DFT results

## NaAlS2 (I-42d, tetragonal)
LDA results
mean electron mass: 0.28 m_e

## Sr3PbTe4 (P4/mmm, tetragonal)
PBEsol results
mean electron mass: 0.16 m_e